GGA-PBE predicts that the (11-20) face of magnesium zinc oxide (MgZnO$_2$) (space group P3m1) (film thickness 6.5 Å) (remark: doubtful: it includes the strain energy of another functional's geometry) has a surface energy of 1.3 J m⁻².
GGA-PBE predicts that a hexagonal MnNiGe(11-20) slab (space group P6$_3$/mmc) (film thickness 6.1 Å) has a surface energy of 1.4 J m⁻².
MACE-MPA-0 (machine-learned potential) predicts that a Ga$_2$PAs(100) slab (space group Pmn2$_1$) (film thickness 3.9 Å) has a surface energy of 0.6 J m⁻².
LDA predicts that the (10-10) face of magnesium palladium oxide (MgPdO$_2$) (space group R-3m) (film thickness 5.3 Å) (remark: doubtful: it includes the strain energy of another functional's geometry) has a surface energy of 1.2 J m⁻².
LDA predicts that the (11-20) face of zirconium titanium nitride (ZrTiN$_2$) (space group P-6m2) (film thickness 7.6 Å) (remark: doubtful: it includes the strain energy of another functional's geometry) has a surface energy of 2.9 J m⁻².
SCAN predicts that the (010) face of yttrium fluoride (YF$_3$) (space group Pnma) (film thickness 6.9 Å) (remark: doubtful: it includes the strain energy of another functional's geometry) has a surface energy of 0.6 J m⁻².
GGA-PBEsol gives an intermetallic NbNiAl$_2$(100) slab (space group I-4m2) (film thickness 7.6 Å) (remark: doubtful: it includes the strain energy of another functional's geometry) a surface energy of 2.0 J m⁻².
PET-OMat-S (machine-learned potential) gives a ThCr2Si2-type YIr$_2$Si$_2$(100) slab (film thickness 6.0 Å) a surface energy of 2.0 J m⁻².